Formula	Space group	Case	Theory	Result	experimental value
Cu₃La₂Ba₁₀O₆N₆	#71	-	r2SCAN meta-GGA	theoretical density 6.02 g/cm3; energy relative to the most stable decomposition products 33 meV per atom; energy of cohesion 4.81 eV per atom; total DOS at the Fermi energy 0.22 per eV per atom	-
gallium(III) telluride	#9	-	r²SCAN+rVV10	theoretical density 5.56 g/cm3; energy relative to the most stable decomposition products -4 meV per atom; energy of cohesion 3.10 eV per atom	Ga2Te3 (F-43m): cohesive energy 3.04 eV per atom (heats of formation); Ga2Te3 (sphalerite, F-43m): density 5.75 g/cm³
Sc4GeS2	Cmcm	-	r2SCAN meta-GGA	theoretical density 3.87 g/cm3; energy relative to the most stable decomposition products 27 meV per atom; energy of cohesion 5.24 eV per atom; total DOS at the Fermi energy 0.65 per eV per atom	-
BeZnMgTe₃	#9	-	r²SCAN+rVV10	theoretical density 4.82 g/cm3; energy relative to the most stable decomposition products 29 meV per atom; energy of cohesion 3.13 eV per atom	-
NaV3O8	P21/m	-	r²SCAN+rVV10	theoretical density 3.32 g/cm3; energy relative to the most stable decomposition products 26 meV per atom; energy of cohesion 5.73 eV per atom	-
Sr6Ni2AsCl5	I4/mmm	-	r²SCAN+rVV10	theoretical density 3.52 g/cm3; energy relative to the most stable decomposition products 364 meV per atom; energy of cohesion 3.68 eV per atom	-
NbTaTiC₃	#44	-	r2SCAN meta-GGA	theoretical density 9.12 g/cm3; energy relative to the most stable decomposition products 1 meV per atom; energy of cohesion 7.78 eV per atom; total DOS at the Fermi energy 0.31 per eV per atom	-
BeCu₂SiTe₄	#82	-	r²SCAN+rVV10	theoretical density 5.66 g/cm3; energy relative to the most stable decomposition products 7 meV per atom; energy of cohesion 3.55 eV per atom	-
C15 Zn₂Zr	-	-	r2SCAN meta-GGA	theoretical density 7.42 g/cm3; energy relative to the most stable decomposition products -52 meV per atom; energy of cohesion 3.25 eV per atom; total DOS at the Fermi energy 0.44 per eV per atom	density 7.16 g/cm³ (cubic)
CuBS₂	#33	-	r²SCAN+rVV10	theoretical density 4.11 g/cm3; energy relative to the most stable decomposition products -20 meV per atom; energy of cohesion 4.61 eV per atom	-
Sr2Pt2Al	Ibam	-	r2SCAN meta-GGA	theoretical density 7.38 g/cm3; energy of cohesion 4.56 eV per atom; total DOS at the Fermi energy 0.296 per eV per atom	-
Al₁₁AuTi₄	#139	-	r2SCAN meta-GGA	theoretical density 4.60 g/cm3; energy relative to the most stable decomposition products -7 meV per atom; energy of cohesion 4.33 eV per atom; total DOS at the Fermi energy 0.40 per eV per atom	-
GaPt₄Ir₂Th₂	#12	NSP calculation	r2SCAN meta-GGA	theoretical density 16.88 g/cm3; energy of cohesion 6.72 eV per atom; total DOS at the Fermi energy 0.348 per eV per atom	-
fluorite-type platinum dialuminide	-	-	r2SCAN meta-GGA	theoretical density 8.04 g/cm3; energy relative to the most stable decomposition products -30 meV per atom; energy of cohesion 5.25 eV per atom; total DOS at the Fermi energy 0.38 per eV per atom	density 7.963 g/cm³ (X-ray)
Ta3Se2	I4/mmm	-	r2SCAN meta-GGA	theoretical density 11.57 g/cm3; energy of cohesion 6.36 eV per atom; total DOS at the Fermi energy 0.345 per eV per atom	-
Na2Ti4O9	P21/m	-	r2SCAN meta-GGA	theoretical density 3.34 g/cm3; energy relative to the most stable decomposition products 21 meV per atom; energy of cohesion 6.16 eV per atom	-